Calculated properties

Formula & Space group & System & Method & Remark & Result \\
\hline
Ti6CSb2 & P-62m, #189 & B_{C} defect, sublattice concentration 1/6 & r²SCAN & - & mean density of states in a window of roughly ±0.4 eV centred on EF 0.823 states/eV per atom \\
PdTe4 & Pmna, #53 & P_{Te} defect (4-fold site), sublattice concentration 1/32 & HSE06+D3(BJ) & - & mean density of states in a window of roughly ±0.4 eV centred on EF 0.388 states/eV per atom \\
Nb2MoAlC2 & P3m1, #156 & neutral V_{Al} defect (next to 6 Al and 6 Nb), cell size N_atoms = 48 & r²SCAN & - & mean density of states in a window of roughly ±0.4 eV centred on EF 0.426 states/eV per atom \\
B8 AlAs & - & Cl_{As} defect, sublattice concentration 1/18 & HISS & - & mean density of states in a window of roughly ±0.4 eV centred on EF 0.101 states/eV per atom \\
BaSr2AlO & Pmmm, #47 & neutral V_{Sr} defect, cell size N_atoms = 30 & TASK & - & mean density of states in a window of roughly ±0.4 eV centred on EF 0.634 states/eV per atom \\
Sc4C2Bi & R-3m, #166 & - & HSE06 & - & mean density of states in a window of roughly ±0.4 eV centred on EF 0.429 states/eV per atom \\
Co2PdCu3Sn2 & Fmmm, #69 & - & PBEsol & - & mean density of states in a window of roughly ±0.4 eV centred on EF 0.775 states/eV per atom; spin polarisation of the electronic states near the Fermi level -32.01 %; highest Γ-point phonon frequency of the simulation cell 240.4 1/cm; maximum atom-resolved spin moment 0.685 Bohr magnetons; mixing enthalpy with respect to Pmmm Co3Cu3Sn2 and Pmmm Pd3Cu3Sn2 15.47 meV/atom \\
Ag & Fm-3m & Nb substituting for Ag, 1 in 27 & PBEsol & doubtful & mean density of states in a window of roughly ±0.4 eV centred on EF 0.464 states/eV per atom \\